Calculated properties

- CoAsTe [Pmn21]: DFT-r2SCAN elastic constant (C11) 206 GPa, elastic constant (C12) 88.9 GPa, elastic constant (C13) 35.4 GPa, elastic constant (C22) 193 GPa, elastic constant (C23) 53.8 GPa, elastic constant (C33) 271 GPa
- WO<sub>2</sub>F [Pc]: r²SCAN+U elastic constant (C46) 1.7 GPa
- Zr<sub>5</sub>TiZn<sub>6</sub> [Cmmm]: DFT-r2SCAN elastic constant (C44) 80.0 GPa, elastic constant (C55) 80.1 GPa, elastic constant (C66) 26.6 GPa
- Sr<sub>4</sub>Cu<sub>3</sub>Mn<sub>2</sub>O<sub>4</sub>S<sub>4</sub> [Ibam]: DFT-r2SCAN elastic constant (C11) 201 GPa, elastic constant (C12) 63.5 GPa, elastic constant (C13) 59.2 GPa, elastic constant (C22) 200 GPa, elastic constant (C23) 59.2 GPa, elastic constant (C33) 108 GPa